First-principles data

We ran r2SCAN on HSE06 geometries on the Ta_{Zr}–Y_{Zr} complex in monoclinic zirconia (P2_1/c) (charge -1, spin 1/2, about C1 symmetry, nucleus: Zr with 7 O at 2.07 to 2.26 Å, 3.46 Å from the atom with the most spin) (remark: hardly checked against measurements for such a metal; the isotropic part is numerically unsure by about 3 MHz; the isotropic part lacks core polarization; in a test radical the isotropic part was over 25% off the all-electron value) and found that its ⁹¹Zr Fermi contact term A_iso is -3.88 MHz.